Computed values

amorphous Ga-Zn oxide (Ga:Zn = 1:1), O atom (bonded to 2 Ga and 1 Zn at 1.85 to 1.99 Å), defect-free, quenched sample 6 by DFT (r2SCAN) (remark: such values missed their lab check; a learned potential made the glass) → ¹⁷O NMR quadrupolar coupling parameter C_Q 4.74 MHz, quadrupolar asymmetry 0.34
amorphous In2O3, O atom (neighbours In at 2.13 Å (which has 5 O), In at 2.16 Å (5 O), In at 2.18 Å (6 O), In at 2.28 Å (5 O); 2.53 Å from the defect) at an O vacancy holding one H (charge +1; as H on metal; the missing O was bonded to 4 In; nearest metals In at 2.0 Å, In at 2.1 Å, In at 2.2 Å, In at 2.9 Å and In at 3.5 Å) by HSE06 on r2SCAN geometries (remark: such values missed their lab check; a learned potential made the glass; the sign means little, as η is near 1) → ¹⁷O NMR quadrupolar coupling parameter C_Q -2.31 MHz, quadrupolar asymmetry 0.87
amorphous InZnO_x (In/Zn = 2/1), O atom (bonded to 4 In; to 3 In without the defect; 2.60 Å from the defect) at an O vacancy holding two H (charge 0; as two H on metals; the missing O was bonded to 4 In; nearest metals In at 1.9 Å, In at 2.1 Å, In at 2.4 Å, In at 2.6 Å and In at 3.4 Å) by DFT (r2SCAN) (remark: such values missed their lab check; a learned potential made the glass) → ¹⁷O NMR quadrupolar coupling parameter C_Q -3.46 MHz, quadrupolar asymmetry 0.33
amorphous In-Ga-Zn oxide (In:Ga:Zn = 2:3:1), O atom (bonded to 1 In and 2 Ga; 3.31 Å from the defect) at an O vacancy holding one H (charge +1; as H on metal; the missing O was bonded to 2 In, 1 Ga and 1 Zn; nearest metals Ga at 2.1 Å, In at 2.2 Å, Zn at 2.3 Å, In at 2.9 Å and Ga at 3.5 Å) by HSE06 on r2SCAN geometries (remark: such values missed their lab check; a learned potential made the glass) → ¹⁷O NMR quadrupolar coupling parameter C_Q 6.38 MHz
a-In–Ga–Zn–O with cation ratio In:Ga:Zn = 10:1:1, O atom (bonded to 4 In at 2.11 to 2.48 Å), sample 7, generated by quenching, no defect introduced by DFT (r2SCAN) (remark: such values missed their lab check; a learned potential made the glass) → ¹⁷O NMR quadrupolar coupling parameter C_Q 1.97 MHz, quadrupolar asymmetry 0.87
amorphous GaZnO_x (Ga/Zn = 5/1), O atom (bonded to 2 Ga and 1 Zn; 2.48 Å from the defect) at an O vacancy holding two H (charge +2; as one H on metal and a hydroxyl; the missing O was bonded to 2 Ga and 1 Zn; nearest metals Ga at 1.8 Å, Ga at 2.1 Å, Zn at 2.5 Å, Ga at 2.9 Å and Ga at 3.1 Å) by DFT (r2SCAN) (remark: such values missed their lab check; a learned potential made the glass) → ¹⁷O NMR quadrupolar coupling parameter C_Q 5.29 MHz, quadrupolar asymmetry 0.84
a-In–Ga–Zn–O with cation ratio In:Ga:Zn = 2:1:3, O atom (bonded to 3 In and 1 Zn at 1.99 to 2.29 Å), sample 4, generated by quenching, no defect introduced by DFT (r2SCAN) (remark: such values missed their lab check; a learned potential made the glass) → ¹⁷O NMR quadrupolar coupling parameter C_Q 2.54 MHz, quadrupolar asymmetry 0.74
a-In–Ga–Zn–O with cation ratio In:Ga:Zn = 1:4:1, O atom (bonded to 2 Ga and 2 Zn at 1.89 to 2.20 Å), sample 8, generated by quenching, no defect introduced by DFT (r2SCAN) (remark: such values missed their lab check; a learned potential made the glass) → ¹⁷O NMR quadrupolar coupling parameter C_Q -1.59 MHz, quadrupolar asymmetry 0.23
amorphous InGaO_x (In/Ga = 1/2), O atom (bonded to 1 In and 2 Ga; 3.00 Å from the defect) at an O vacancy holding one H (charge +1; as H on metal; the missing O was bonded to 1 In and 2 Ga; nearest metals Ga at 1.9 Å, In at 2.2 Å, Ga at 2.3 Å, Ga at 3.1 Å and Ga at 3.7 Å) by HSE06 on r2SCAN geometries (remark: such values missed their lab check; a learned potential made the glass) → ¹⁷O NMR quadrupolar coupling parameter C_Q 6.09 MHz
a-In–Ga–Zn–O with cation ratio In:Ga:Zn = 1:3:2, O atom (bonded to 1 In, 1 Ga and 2 Zn; 3.91 Å from the defect) at interstitial H (charge -1; as H on metal; nearest metals Zn at 1.8 Å, In at 2.0 Å, Zn at 2.6 Å, Ga at 2.8 Å and Ga at 2.9 Å) by LAK on r2SCAN geometries (remark: such values missed their lab check; a learned potential made the glass; usually not the lowest form at this charge) → ¹⁷O NMR quadrupolar coupling parameter C_Q -3.03 MHz
amorphous GaZnO_x (Ga/Zn = 1/2), O atom (bonded to 1 Ga and 3 Zn; 3.21 Å from the defect) at an O vacancy holding one H (charge +1; as H on metal; the missing O was bonded to 1 Ga and 2 Zn; nearest metals Ga at 1.7 Å, Zn at 1.9 Å, Zn at 3.3 Å, Zn at 3.3 Å and Ga at 3.3 Å) by HSE06 on r2SCAN geometries (remark: such values missed their lab check; a learned potential made the glass; the sign means little, as η is near 1) → ¹⁷O NMR quadrupolar coupling parameter C_Q 2.80 MHz
amorphous InZnO_x (In/Zn = 1/1), O atom (neighbours Zn at 1.97 Å (which has 3 O), Zn at 2.13 Å (5 O), Zn at 2.13 Å (4 O), In at 2.17 Å (6 O), Zn at 2.50 Å (5 O); 2.51 Å from the defect) at an O vacancy with one H 2.3 Å away (charge -1; as H on metal; the missing O was bonded to 1 In and 3 Zn; the metals nearest to the vacant site are In at 1.5 Å, Zn at 1.7 Å, Zn at 1.9 Å, Zn at 2.4 Å and Zn at 3.4 Å) by HSE06 on r2SCAN geometries (remark: such values missed their lab check; a learned potential made the glass; it may ionize in a larger cell; metals trap two of the electrons, and in HSE06 such forms are almost never as stable as charge +1) → ¹⁷O NMR quadrupolar coupling parameter C_Q -2.49 MHz, quadrupolar asymmetry 0.85
amorphous InGaZnO4 of low density (5.24 g/cm³), O atom (bonded to 3 In and 1 Ga; to 3 In without the defect; 2.98 Å from the defect) at an O vacancy holding one H (charge -1; as H on metal; the missing O was bonded to 2 In and 1 Zn; nearest metals In at 1.5 Å, In at 1.8 Å, Zn at 2.1 Å, Ga at 3.3 Å and Zn at 3.5 Å) by HSE06 on r2SCAN geometries (remark: such values missed their lab check; a learned potential made the glass; it may ionize in a larger cell; metals trap two of the electrons, and in HSE06 such forms are almost never as stable as charge +1) → ¹⁷O NMR quadrupolar coupling parameter C_Q 1.87 MHz
a-In–Ga–Zn–O with cation ratio In:Ga:Zn = 3:1:2, O atom (bonded to 1 In, 1 Ga and 1 Zn; to 2 In, 1 Ga and 1 Zn without the defect; 3.43 Å from the defect) at an O vacancy with one H 4.4 Å away (charge -1; as H on metal; the missing O was bonded to 3 In; the metals nearest to the vacant site are In at 1.5 Å, In at 2.2 Å, Ga at 2.5 Å, In at 2.7 Å and In at 3.5 Å) by HSE06 on r2SCAN geometries (remark: such values missed their lab check; a learned potential made the glass; it may ionize in a larger cell; metals trap two of the electrons, and in HSE06 such forms are almost never as stable as charge +1; includes a lasting rearrangement of the glass) → ¹⁷O NMR quadrupolar coupling parameter C_Q 5.53 MHz
amorphous In-Ga-Zn oxide (In:Ga:Zn = 3:2:1), O atom (bonded to 3 In at 2.08 to 2.27 Å), defect-free, quenched sample 7 by DFT (r2SCAN) (remark: such values missed their lab check; a learned potential made the glass) → ¹⁷O NMR quadrupolar coupling parameter C_Q 4.12 MHz, quadrupolar asymmetry 0.52
amorphous In-Ga-Zn oxide (In:Ga:Zn = 5:1:6), O atom (bonded to 2 In and 2 Zn; 3.04 Å from the defect) at an O vacancy holding one H (charge +1; as H on metal; the missing O was bonded to 3 In; nearest metals In at 2.1 Å, In at 2.3 Å, In at 2.5 Å, Zn at 3.4 Å and In at 3.5 Å) by HSE06 on r2SCAN geometries (remark: such values missed their lab check; a learned potential made the glass; the sign means little, as η is near 1) → ¹⁷O NMR quadrupolar coupling parameter C_Q -2.87 MHz